PtTiS2Te2 (space group P2/m) / rev-vdW-DF2 / calculated energy gap: 0.00 eV